a-InGaZnO4 at a low density of 5.53 g/cm³, O atom (bonded to 1 In, 1 Ga and 1 Zn at 1.90 to 2.09 Å), pristine, quenched model 7 / r²SCAN with semicore states (remark: such values missed their lab check; a learned potential made the glass) / ¹⁷O QCC (C_Q) 3.98 MHz
amorphous In-Ga-Zn oxide (In:Ga:Zn = 1:2:1), O atom (bonded to 2 In and 1 Ga; 3.21 Å from the defect) at interstitial H (charge -1; as a hydroxyl; nearest metals In at 2.6 Å, Ga at 2.6 Å, In at 2.6 Å, Ga at 2.9 Å and Ga at 3.3 Å) / HSE06 on r²SCAN geometries (remark: such values missed their lab check; a learned potential made the glass; metals trap two of the electrons, and in HSE06 such forms are almost never as stable as charge +1; includes a lasting rearrangement of the glass) / ¹⁷O QCC (C_Q) 5.26 MHz